Computed values

quartz (silica) in P3<sub>2</sub>21, no. 154, As-N pair (As<sub>Si</sub>–N<sub>O</sub>), charge +1, spin 1/2, about C1 symmetry, nucleus: O with 2 Si at 1.60 to 1.62 Å, 2.67 Å from the atom with the most spin
functional: r2SCAN on HSE06 geometries
remark: in a test radical the isotropic part was over 25% off the all-electron value
isotropic part of the ¹⁷O hyperfine tensor: -4.61 MHz
¹⁷O anisotropic hfi parameter (A∥ − a)/2: -9.51 MHz

m-hafnium oxide, vacancy-vacancy pair (V<sub>Hf</sub>–V<sub>O</sub>), charge -3, spin 1/2, on the O site with 3 Hf at a mean 2.08 Å, about C1 symmetry, nucleus: O with 4 Hf at 2.10 to 2.27 Å, 2.1 Å from the atom with the most spin
functional: r2SCAN on HSE06 geometries
remark: in a test radical the isotropic part was over 25% off the all-electron value
isotropic part of the ¹⁷O hyperfine tensor: -8.09 MHz
¹⁷O anisotropic hfi parameter (A∥ − a)/2: -1.87 MHz